{"compound": "Lu7Y8ScO16(O2)8", "space_group": "Cm", "method": "HSE", "calculated VBM–CBM gap [eV]": 5.8}
{"compound": "CaAg7Cd4Ge4S16", "space_group": "P1", "method": "r²SCAN", "calculated VBM–CBM gap [eV]": 0.0}
{"compound": "MgSnAsP", "space_group": "I212121", "method": "HSE", "calculated VBM–CBM gap [eV]": 1.7}
{"compound": "SrCa2P2", "space_group": "P-3m1", "method": "HSE", "calculated VBM–CBM gap [eV]": 2.3}